{"formula": "*CH3C(C)C(CH)CH2 + *O → *CH3C(C)C(C)CH2 + *OH on Ru(10-15)", "xc": "harmonic transition-state theory on rev-vdW-DF2", "remark": "this method missed its lab check on barriers", "log10 of the forward rate constant in s⁻¹ (200 °C, per site at unit coverages)": -1.7, "log10 of the forward rate constant in s⁻¹ (300 °C, per site at unit coverages)": 0.8, "log10 of the forward rate constant in s⁻¹ (400 °C, per site at unit coverages)": 2.6, "log10 of the backward rate constant in s⁻¹ (300 °C, per site at unit coverages)": -2.6}